Calculated properties

A substitutional Cd impurity at the Al site (Cd_Al) (site 1 of 4) in RhCo3Ni4Al8 in P4/mmm (x_Cd = 6.25%) was studied in PBE, where its density of electronic states g(E) within roughly 0.4 eV on either side of the Fermi level equals 0.496 states/eV per atom.

Ca3AuN in Pm-3m was studied in PBE, where its density of electronic states g(E) within roughly 0.4 eV on either side of the Fermi level equals 0.517 states/eV per atom.

ordered Hf0.5Zr0.5 in R-3m was studied in PBEsol, where its density of electronic states g(E) within roughly 0.4 eV on either side of the Fermi level equals 1.405 states/eV per atom.

A substitutional Ge impurity at the Sb site (Ge_Sb) in Sc6FeSb2 in P-62m (substitution level 1/6) was studied in r2SCAN, where its density of electronic states g(E) within roughly 0.4 eV on either side of the Fermi level equals 0.866 states/eV per atom.

A neutral Zr antisite on the Ti site (Zr_Ti) in ordered Zr0.5Ti0.5N in R-3m (28-atom simulation cell) was studied in r2SCAN, where its density of electronic states g(E) within roughly 0.4 eV on either side of the Fermi level equals 0.387 states/eV per atom.

Within PBEsol, iron selenide in P6_3/mmc is found to have a density of electronic states g(E) within roughly 0.4 eV on either side of the Fermi level of 1.047 states/eV per atom, a spin polarization near the Fermi level of -30.89 % and a highest spin magnetic moment among all atomic sites of 1.752 μB.

Within PBEsol, L12 PtAu3 (remark: doubtful) is found to have a density of electronic states g(E) within roughly 0.4 eV on either side of the Fermi level of 0.439 states/eV per atom and a ΔE_mix vs. Fm-3m Pt and Fm-3m Au of 41.93 meV atom⁻¹.

Neutral H at an interstitial site (H_i) in ZrNb3C2N2 in P3m1 (32-atom simulation cell) was studied in r2SCAN, where its density of electronic states g(E) within roughly 0.4 eV on either side of the Fermi level equals 0.337 states/eV per atom.

Ni2Cu3Al5 in Cm was studied in optB88-vdW, where its density of electronic states g(E) within roughly 0.4 eV on either side of the Fermi level equals 0.286 states/eV per atom.

Within r2SCAN, LaIr3B2 in P6/mmm is found to have a density of electronic states g(E) within roughly 0.4 eV on either side of the Fermi level of 0.351 states/eV per atom.

Within r2SCAN, a neutral Ge-site vacancy (V_Ge) (next to 1 Pd, 5 Pt and 2 Si) in Pt3PdGe2Si2 in Pm (32-atom simulation cell) is found to have a density of electronic states g(E) within roughly 0.4 eV on either side of the Fermi level of 0.229 states/eV per atom.

Within GFN1-xTB (tight binding), a neutral Si antisite on the Ge site (Si_Ge) (site 2 of 2) in Si2CGe in P3m1 (32-atom simulation cell) is found to have a density of electronic states g(E) within roughly 0.4 eV on either side of the Fermi level of 0.069 states/eV per atom.

Within r2SCAN, TaW2N3 in Pm is found to have a density of electronic states g(E) within roughly 0.4 eV on either side of the Fermi level of 0.452 states/eV per atom.

A neutral P-site vacancy (V_P) in Nb4CoP in P4/mcc (24-atom simulation cell) was studied in PBE, where its density of electronic states g(E) within roughly 0.4 eV on either side of the Fermi level equals 1.020 states/eV per atom.

A substitutional S impurity at the N site (S_N) (site 2 of 2) in Ti8CN3 in Cmmm (substitution level 1/6) was studied in r2SCAN, where its density of electronic states g(E) within roughly 0.4 eV on either side of the Fermi level equals 0.490 states/eV per atom.

Within PBE, a substitutional P impurity at the C site (P_C) (next to 3 Mo and 3 W) in W2MoC3 in P-6m2 (x_P = 16.7%) is found to have a density of electronic states g(E) within roughly 0.4 eV on either side of the Fermi level of 0.228 states/eV per atom.

iridium oxide in P4_2/mnm was studied in rVV10, where its density of electronic states g(E) within roughly 0.4 eV on either side of the Fermi level equals 0.473 states/eV per atom.

Within SCAN, Al2NAs in P3m1 is found to have a density of electronic states g(E) within roughly 0.4 eV on either side of the Fermi level of 0.075 states/eV per atom.

Within PBE, a substitutional Sn impurity at the Al site (Sn_Al) in silver aluminum telluride in R3m (substitution level 1/7) is found to have a density of electronic states g(E) within roughly 0.4 eV on either side of the Fermi level of 0.174 states/eV per atom.

P substituting for N (next to 3 Ta and 3 W) in TaW2CN2 in Cm (8.33% P) was studied in PBEsol, where its density of electronic states g(E) within roughly 0.4 eV on either side of the Fermi level equals 0.279 states/eV per atom.

In3Ga3TeSe5 in Pm was studied in LDA, where its density of electronic states g(E) within roughly 0.4 eV on either side of the Fermi level equals 0.398 states/eV per atom.

A neutral P-site vacancy (V_P) (7-fold site) in manganese(II) phosphide in C2/m (30-atom simulation cell) was studied in PBE, where its density of electronic states g(E) within roughly 0.4 eV on either side of the Fermi level equals 0.894 states/eV per atom, its spin polarization near the Fermi level equals -9.12 %, its net spin magnetization integrated over the cell equals 30.65 μB and its highest spin magnetic moment among all atomic sites equals 3.010 μB.

Within r2SCAN, a substitutional S impurity at the N site (S_N) (next to 4 Nb and 2 Ta) in ordered Ta0.5Nb0.5N in Imm2 (substitution level 1/16) is found to have a density of electronic states g(E) within roughly 0.4 eV on either side of the Fermi level of 0.088 states/eV per atom.

A substitutional Co impurity at the Cu site (Co_Cu) in Cu3Sn in P6_3/mmc (x_Co = 16.7%) was studied in LDA, where its density of electronic states g(E) within roughly 0.4 eV on either side of the Fermi level equals 0.530 states/eV per atom.